Simulation summary

GW (G0W0 from PBEsol) run on ordered GaP₀.₅As₀.₅ in P-4m2 finished: calculated minimum direct energy gap = 1.501 eV; vs measured: GaP0.5As0.5 (alloy, F-43m): smallest direct gap 2.04 eV (polycrystal, 1e+17 carriers per cm³, 300 K, electroreflectance)
DFT-PBEsol run on AuNiSe₂ in Amm2, P = 6 GPa finished: maximum first-shell Se–neighbour separation r_max = 2.512 Å, volumetric change = -7.873 %
revPBE run on O₈Sn₃V₂, 2D sheet, in-plane εxx = εyy = +2.4% finished: hole effective mass (harmonic mean over directions) = 1.601 m0, strain energy Es = 1.880 meV/atom, mean in-plane stress (σxx + σyy)/2 (negative in compression) = 0.473 N/m
DFT-PBE run on O₄TiV in Pmmm finished: calculated electronic band gap = 0.00 eV
PBE+D3(BJ) run on S₄Se₄Sn₃Zr in P3m1, +2.4% biaxial strain parallel to (0001), zero out-of-plane strain finished: hole effective mass (harmonic mean over directions) = 0.279 m0, strain energy Es = 11.08 meV/atom, mean biaxial stress (tension positive) = 3.145 GPa
DFT-PBE run on KLaO₃Pd in C2/m, +1.6% biaxial strain parallel to (010), zero out-of-plane strain finished: calculated electronic band gap = 0.37 eV
rev-vdW-DF2 run on SSn in P6₃mc, lattice fixed to that of PbS finished: electronic DOS in a window of about ±0.2 eV centered on the Fermi energy = 0.051 states/eV per atom
DFT-PBEsol run on BaO₃Ti in Pm, +1.5% (001) biaxial strain finished: b = 4.028 Å, theoretical density = 5.971 g/cc; vs measured: unstrained BaO3Ti (P4mm): density 6.04 g/cm³